DFT results

formula  symmetry  method  remark  hole effective mass (harmonic mean over directions) [mₑ]
Mg2Rb2AsSb  P4mm  DFT-r2SCAN  -  0.563
AgMnAlTe3  Cm  r²SCAN+rVV10  not the ground state; doubtful  0.283
SrBi2ZrO6  R-3  DFT-PBEsol  doubtful  1.163
TiAg3NaS4  P-43m  PBEsol+SOC  -  0.705